DFT results

Calculations on Sr8Pt2Au3 (space group Cmmm) with r²SCAN yield a volume per atom of 32.4 Å^3/atom.

Calculations on Bi2InS4F (space group C2/m) with r²SCAN yield a number of 6s electrons per bismuth atom in filled states of 1.9, a normalized first moment of the occupied Bi 6s projected density of states about the VBM of -9.63 eV, a number of 6p electrons per bismuth atom in filled states of 1.9, a normalized first moment of the occupied Bi 6p projected density of states about the VBM of -3.03 eV, a number of 5s electrons per indium atom in filled states of 0.9 and a normalized first moment of the occupied In 5s projected density of states about the VBM of -5.94 eV.

Calculations on tetragonal TiNb$_{2}$Ir (space group P4$_{2}$/mmc) with r²SCAN yield a Ti 3d projected DOS at the Fermi level (states/eV per Ti atom) of 0.57, a Nb 4d projected DOS at the Fermi level (states/eV per Nb atom) of 0.51 and an Ir 5d projected DOS at the Fermi level (states/eV per Ir atom) of 0.28.

With r²SCAN, we obtain for BaCa4Pd5 (space group P4/mmm) a lightness (L*) of 83, an a* of -1, a CIELAB yellow-blue coordinate b* of 16 and a colour coordinate C* (CIELAB) of 16.